Simulation summary

scalar-relativistic ωB97M-V predicts that an isolated N⁰–Os⁰ atom pair (lowest electronic state found, head-on collision, by centre-of-mass energy) (remark: not checked against measurements; lacks spin-orbit coupling, which matters here) has a distance of closest approach (at 1 eV) of 1.289 Å, a distance of closest approach (at 3 eV) of 1.254 Å, a distance of closest approach (at 10 eV) of 1.169 Å, a distance of closest approach (at 30 eV) of 1.037 Å and a distance of closest approach (at 100 eV) of 0.848 Å.

r²SCAN predicts that an O atom (bonded to 4 In; 2.62 Å from the defect) at an O vacancy (charge +2; the missing O was bonded to 3 In and 1 Zn; nearest metals In at 2.2 Å, In at 2.6 Å, Zn at 2.7 Å, In at 2.7 Å and In at 3.3 Å) in amorphous phase of In-Ga-Zn-O with 2:1:1 cation stoichiometry (remark: not checked against measurements; a learned potential made the glass; includes a lasting rearrangement of the glass; without the cell's charged background, about 0.2 eV higher per unit of positive charge; with the core hole its sign may differ) has an initial-state O 1s binding-energy shift (relative to its element's mean in the defect-free film) of 0.89 eV and an initial-state O 1s binding-energy shift (relative to the same atom without the defect) of 0.56 eV.

GGA-PBEsol predicts that w-ZnO:Mg with Mg at 66.7% of cation sites ((0001) film at -2% biaxial strain, one quasi-random Mg32Zn16O48 cell, uniform polarization reversal through the layered hexagonal structure) (remark: not checked against measurements) has a switching barrier of 262.2 meV per formula unit and an energy of the reversed state relative to the start, with the dopants left in place of -0.3 meV per formula unit.

r2SCAN with HSE06 band edges predicts that B(Ba) in tetragonal BaTiO₃ (remark: the perfect host is probably unstable at 0 K; this method missed its lab check) has a highest stable charge of 1 e and a lowest stable charge of 0.00 e.

LAK on r2SCAN geometries gives an O atom (bonded to 2 In and 2 Zn; 3.67 Å from the defect) at interstitial H (charge +1; as a hydroxyl; nearest metals Zn at 2.5 Å, In at 2.5 Å, In at 2.7 Å, In at 2.7 Å and In at 2.8 Å) in amorphous In-Zn oxide (In:Zn = 1:2) (remark: such values missed their lab check; a learned potential made the glass) a quadrupole coupling C_Q of ¹⁷O of 2.67 MHz.

r2SCAN + T-matrix and Boltzmann transport predicts that Se(Si) in c-Si (charge +1, 1 unpaired electron, no free-carrier scattering, 1e20 defects/cm³) (remark: this method missed its lab check on dopants that give free carriers; leaves out scattering by the defect's spin or reorientation) has a mean phonon-defect scattering rate from the force-constant change alone (1 THz) of 0.23 ns⁻¹, a mean phonon-defect scattering rate from the force-constant change alone (1.5 THz) of 1.4 ns⁻¹, a mean phonon-defect scattering rate from the force-constant change alone (2 THz) of 5.5 ns⁻¹, a mean phonon-defect scattering rate from the force-constant change alone (3 THz) of 82 ns⁻¹, a mean phonon-defect scattering rate from the force-constant change alone (4 THz) of 110 ns⁻¹ and a mean phonon-defect scattering rate from the force-constant change alone (6 THz) of 64 ns⁻¹.

HSE gives O vacancy with added N near the amorphous SiO₂/amorphous InGaZnO₄ interface (model 2) (0.5 Å into the amorphous SiO2 from interface 2) (remark: one site in one model) a net spin moment (charge state +2) of 1 μB, a length of the N atom's shortest bond, to O (charge state +2) of 1.345 Å, an intrinsic atomic orbital (IAO) charge of the N atom (charge state +2) of -0.49 e and a largest Hirshfeld spin of one atom, on N (charge state +2) of 0.58 μB.

RPBE//rev-vdW-DF2 predicts that MoCl5 adsorbed on Mo(110) precovered with 23.2 B per nm² (1.12 nm² cell) (remark: the same calculation in rev-vdW-DF2 missed its lab check on clean surfaces) has an adsorption energy (negative if bound) of -0.32 eV.

r²SCAN predicts that O interstitial in amorphous In-Zn-O (In:Zn = 5:1) (at a site where it rests at charge 0 as a peroxide ion, with O bonded to Zn at 2.05 Å, In at 2.30 Å, In at 2.37 Å, and O bonded to In at 2.12 Å, In at 2.23 Å, In at 2.39 Å) (remark: a learned potential made the glass; not checked against measurements, and a related check on crystals missed; one site in one model; in a larger cell the conduction band may take its electrons) has a transition level above valence band (0/-2) of 0.49 eV.

r²SCAN gives As(O) in bixbyite In₂O₃ (charge +1, As relaxed off the site) a distance from As to In (the 4th nearest In among the neighbors of As and of its starting site) of 3.25 Å and a stretching force constant between As and In (the 4th nearest In among the neighbors of As and of its starting site) of 0.8 eV/Å².

r²SCAN predicts that Pᵢ in Rh (Fm3̄m) (most stable site, P next to 6 Rh) (remark: rough, from a coarse k-mesh) has a relaxation volume of 18.9 Å³.

transition-state theory on rev-vdW-DF2//r2SCAN+rVV10 predicts that the reaction O-H* + MoCl5 → O-MoCl4* + HCl at a full inhibitor layer of CF3COOH (bound by CF3COOH + OH* → C2O2F3* + H2O; 3.6 per nm²) on amorphous Al₂O₃ surface bearing 7.2 OH groups per nm² (1.11 nm² cell, gas at 10 Pa) (remark: not checked against measurements; one patch of a glass that a learned potential made; the slab has a lower form; with estimated vibrations) has a Arrhenius activation energy of the reaction from the adsorbed state (400 °C) of 2.09 eV, a log10 of the rate constant of the reaction from the adsorbed state in s⁻¹ (400 °C) of -2.5, a log10 of the reverse rate constant in s⁻¹ (400 °C) of 6.2 and a log10 of the reaction probability per collision (400 °C) of -18.4.